Simulation summary

According to r2SCAN, NaBeP in P4/nmm has a modulus of elasticity in shear of 41 GPa and a Young's modulus of elasticity of 98 GPa. At the r2SCAN level, Be4B6O12S in R3c shows a modulus of elasticity in shear of 125 GPa and a Young's modulus of elasticity of 311 GPa. According to r²SCAN+D4, GeO4Se in Pnma has a modulus of elasticity in shear of 53 GPa and a Young's modulus of elasticity of 137 GPa. According to r2SCAN, Ti2WSi6 in C222 has a modulus of elasticity in shear of 151 GPa and a Young's modulus of elasticity of 353 GPa.